Simulation summary

We ran HSE on trigonal La2ScP3 (P-3m1) and found that its calculated band gap is 0.00 eV.

When Zr5CN4 (I4/m) is calculated with HSE, the calculated band gap is 0.00 eV.